DFT results

hydroxylated wurtzite ZnO(0001), with 5.6 bridging OH per nm², surface Zn atom (bonded to 3 O, and to O of the adsorbate; 1.4 Å below the adsorbate-free surface's top heavy atom) beside the adsorbed product of the step OH* + EtOH → OEt* + H2O, coverage 0.92 per nm² by PBEsol ΔSCF on r2SCAN+rVV10 geometries (remark: the slab has an unscreened polarization field; the slab's own field lowers the top's lines by roughly 0.2 eV against the substrate's; the product may have lower forms) -> E_B(Zn 2p3/2) − E_B(substrate Zn 2p3/2) 0.22 eV
alpha-Al2O3 (R-3c), Hf on Al's site next to a vacancy of Al, charge 0, spin 1, about C1 symmetry by r2SCAN on HSE06 geometries -> net spin magnetization summed over all Al sites -0.03 electrons, net spin magnetization summed over all Hf sites 0.00 electrons, net spin magnetization summed over all O sites 2.03 electrons